DFT results

| Crystal | System | Functional | Remark | Spacing between cation layers 7 and 8 (counted from the polarization's positive face) [Å] | Spacing between cation layers 8 and 9 (counted from the polarization's positive face) [Å] | Spacing between cation layers 9 and 10 (counted from the polarization's positive face) [Å] |
|---|---|---|---|---|---|---|
| freestanding (111)-oriented HfO2 thin film 10 cation layers thick, cut from the ferroelectric orthorhombic Pca2_1 phase | polar axis c, bare | r²SCAN+rVV10 | not checked against measurements | 2.959 | 2.958 | 2.944 |